DFT results

* tetragonal Al₂Te₃ in I4₁md: vdW-DF2 hole effective mass m_h* harmonically averaged over directions 0.441 m₀
* orthorhombic TlRbLi₂TeSe in Pmm2, 3 + 3 superlattice: DFT-PBEsol hole effective mass m_h* harmonically averaged over directions 0.527 m₀
* cubic LiNbFePb in F4̄3m: BEEF-vdW hole effective mass m_h* harmonically averaged over directions 0.940 m₀
* tetragonal Sr₃MgSe₂S₂ in P4mm, 2 + 2 superlattice: DFT-PBEsol hole effective mass m_h* harmonically averaged over directions 0.438 m₀, highest zone-center phonon frequency of the computed cell 333.1 cm-1
* tetragonal ordered Mg₀.₅Hg₀.₅S in I4̄2d: SOGGA hole effective mass m_h* harmonically averaged over directions 0.461 m₀
* monoclinic Sr₂MgZnP₂F₂ in P2₁/m, 2 + 2 superlattice: DFT-PBEsol (remark: doubtful) hole effective mass m_h* harmonically averaged over directions 0.473 m₀
* triclinic LaGdTa₂O₈ in P1̄, 2 + 2 superlattice: DFT-PBEsol hole effective mass m_h* harmonically averaged over directions 2.060 m₀, highest spin moment of any atom 6.785 μB
* monoclinic Li₃AgH₄S₄ in P2: optB88-vdW hole effective mass m_h* harmonically averaged over directions 1.025 m₀
* triclinic ordered La₂Se₁.₅S₁.₅ in P1̄, 2 + 2 superlattice: DFT (r2SCAN) hole effective mass m_h* harmonically averaged over directions 0.875 m₀, optical transition energy (median) 5.431 eV
* tetragonal ordered ZnSe₀.₅S₀.₅ in P4̄m2, 2 + 2 superlattice: hybrid DFT (HSE06) hole effective mass m_h* harmonically averaged over directions 0.370 m₀
* monoclinic La₂AgAuO₄ in P2, 2 + 2 superlattice: PBEsol+D3(BJ) hole effective mass m_h* harmonically averaged over directions 0.766 m₀
* orthorhombic ordered In₀.₅Ga₀.₅P in Cmmm, 3 + 3 superlattice: DFT (r2SCAN) hole effective mass m_h* harmonically averaged over directions 0.287 m₀
* CsRbH2Te2 in Pm, 1 + 1 superlattice: DFT-PBEsol hole effective mass m_h* harmonically averaged over directions 0.661 m₀
* RbTlF2 in Amm2, 1 + 1 superlattice: r2SCAN+rVV10 (remark: doubtful) hole effective mass m_h* harmonically averaged over directions 0.738 m₀
* delafossite AgAlO₂ in R3̄m: DFT-PBEsol (remark: doubtful: two programs disagree under PBEsol) hole effective mass m_h* harmonically averaged over directions 1.103 m₀
* Ba2H2O2BrCl in P3m1, 2 + 2 superlattice: DFT-PBEsol (remark: doubtful) hole effective mass m_h* harmonically averaged over directions 4.964 m₀
* hexagonal CsKBa₂Sb₂ in P6̄m2, 2 + 2 superlattice: HSEsol hole effective mass m_h* harmonically averaged over directions 0.176 m₀, shear modulus (VRH average) 15.89 GPa, polycrystalline Young's modulus (Hill) 39.25 GPa, Voigt-Reuss-Hill Poisson ratio ν_VRH 0.235, aggregate compressional wave velocity V_P 3.063 km s⁻¹, speed of sound (shear waves, polycrystal) 1.803 km s⁻¹
* trigonal NaAgCdS₂ in P3m1: DFT (r2SCAN) (remark: doubtful) hole effective mass m_h* harmonically averaged over directions 0.314 m₀
* monoclinic PNBrCl in Cm, 2 + 2 superlattice: r2SCAN+D3(BJ) hole effective mass m_h* harmonically averaged over directions 2.681 m₀
* tetragonal BeGa₂Te₄ in I4̄: DFT (r2SCAN) hole effective mass m_h* harmonically averaged over directions 0.272 m₀
* rhombohedral Cs₂Pb₂AsP in R3m, 2 + 2 superlattice: TASK hole effective mass m_h* harmonically averaged over directions 0.744 m₀
* HgZnS2 in Cm: DFT-PBEsol hole effective mass m_h* harmonically averaged over directions 0.178 m₀
* monoclinic BaMgO₄ in C2: hybrid DFT (HSE06) hole effective mass m_h* harmonically averaged over directions 2.332 m₀
* monoclinic LaBrClI in Pm, 1 + 1 superlattice: SCAN+rVV10 hole effective mass m_h* harmonically averaged over directions 1.274 m₀